First-principles data

Within r²SCAN on HSE06 geometries, Si on Hf's site next to interstitial N in monoclinic HfO2 (space group P21/c) (charge +2, spin 1/2, about C1 symmetry) is found to have a combined contribution of all hafnium atoms to the net spin magnetisation of 0.03 electrons, a combined contribution of all nitrogen atoms to the net spin magnetisation of 0.57 electrons, a combined contribution of all oxygen atoms to the net spin magnetisation of 0.40 electrons and a combined contribution of all silicon atoms to the net spin magnetisation of 0.00 electrons.

Within PBEsol on HSE06 geometries, La replacing Zr neighboring W replacing Hf in ordered Hf0.5Zr0.5O2 (space group Pc) (polar orthorhombic structure, Hf and Zr in alternate (001) atomic planes, charge -1, spin quantum number 1, close to C1 point symmetry) is found to have a combined contribution of all hafnium atoms to the net spin magnetisation of 0.05 electrons, a combined contribution of all lanthanum atoms to the net spin magnetisation of 0.01 electrons, a combined contribution of all oxygen atoms to the net spin magnetisation of 0.49 electrons, a combined contribution of all tungsten atoms to the net spin magnetisation of 1.35 electrons and a combined contribution of all zirconium atoms to the net spin magnetisation of 0.10 electrons.

Hf replacing Si neighboring a missing N atom in β-Si3N4 (space group P63/m) (-2 charge state, spin-1/2, at the N site with 3 Si neighbors at an average distance of 1.74 Å, near-Cs symmetry) was studied in r²SCAN on HSE06 geometries, where its combined contribution of all hafnium atoms to the net spin magnetisation equals 0.45 electrons, its combined contribution of all nitrogen atoms to the net spin magnetisation equals 0.25 electrons and its combined contribution of all silicon atoms to the net spin magnetisation equals 0.30 electrons.